Simulation summary

Task: estimate the PBEsol + Landauer transport result for Co at the Σ9 symmetric tilt GB in fcc Rh with boundary plane (114) and tilt axis [1-10] (substitutional (Rh replaced), solute loading 3.26 atoms per nm²) (remark: the same calculation in r2SCAN missed its lab check on pure metals' clean boundaries; the functionals differ widely on the added resistance; what a magnetic solute adds depends strongly on the functional; may not be converged).
Answer: specific resistance, ↑ spin channel only 0.905 fΩ m² and spin-down specific resistance 0.917 fΩ m²

Q: What does LDA + Landauer transport give for Co substituted for Si at the (101) twin boundary in TiSi2 (C54 structure) (solute coverage 1.24 nm⁻², axes a < b < c) (remark: the same calculation in r2SCAN missed its lab check on pure metals' clean boundaries; what a magnetic solute adds depends strongly on the functional; the functionals differ on the solute's moment; may not be converged; its magnetic state is unsure)?
A: The specific resistance, ↑ spin channel only is 2.18 fΩ m² and the spin-down specific resistance is 2.18 fΩ m².